- KZrF5 (I-4m2): DFT (r2SCAN) magnetic moment 0.00 μB per atom
- triclinic TlICl4 (P-1): DFT (r2SCAN) magnetic moment 0.00 μB per atom
- rhombohedral Co4Si (R-3m): DFT (r2SCAN) magnetic moment 1.29 μB per atom
- tetragonal Ti4FeSi3 (I4/mcm): DFT (r2SCAN) magnetic moment 0.14 μB per atom
- orthorhombic Rb2Te3 (Immm): DFT (r2SCAN) magnetic moment 0.00 μB per atom
- K3O(N3) (P4/mmm): r2SCAN+rVV10 magnetic moment 0.00 μB per atom
- rhombohedral V2SCl2 (R3m): DFT (r2SCAN) magnetic moment 0.00 μB per atom
- EuLuAgTe3 (Cmcm): r2SCAN+rVV10 (remark: the magnetic order is undecided) magnetic moment 1.17 μB per atom
- cubic ordered Mg0.75Zn0.25S (P-43m): hybrid DFT (HSE06) magnetic moment 0.00 μB per atom
- tetragonal Ti2Cu5In (P4/mmm): DFT (r2SCAN) magnetic moment 0.00 μB per atom
- monoclinic LiCa4MnRu2O12 (P2_1/c): r2SCAN+U (remark: the magnetic order is undecided) magnetic moment 0.10 μB per atom
- trigonal LiGaH4 (P3_121): DFT (r2SCAN) magnetic moment 0.00 μB per atom
- rhombohedral Cs2Ta3I6Cl3 (R-3): rev-vdW-DF2 magnetic moment 0.00 μB per atom
- cubic ZrCu (Pm-3m): DFT (r2SCAN) magnetic moment 0.39 μB per atom
- hexagonal Li3Ca4Mg5 (P-6m2): DFT (r2SCAN) magnetic moment 0.00 μB per atom
- orthorhombic AgNO2 (Imm2): hybrid DFT (HSE06) magnetic moment 0.00 μB per atom
- CH3B3O3 (I212121): DFT-PBE magnetic moment 0.00 μB per atom
- hexagonal ZrTa3N3 (P6_3mc): DFT (r2SCAN) magnetic moment 0.00 μB per atom
- orthorhombic EuRhAs (Pnma): DFT (r2SCAN) magnetic moment 0.00 μB per atom
- monoclinic Fe2GeN3 (Cc): DFT (r2SCAN) magnetic moment 0.00 μB per atom
- monoclinic InTiBr3 (C2/m): r2SCAN+U+rVV10 (remark: the magnetic order is undecided) magnetic moment 0.40 μB per atom
- Hf4SiAsTe3 (R3m): r2SCAN+rVV10 magnetic moment 0.00 μB per atom
- cubic Pd9Te8 (Fm-3m): DFT-PBE magnetic moment 0.00 μB per atom
- tetragonal KLi2MnS4 (I-42m): DFT-PBE magnetic moment 0.00 μB per atom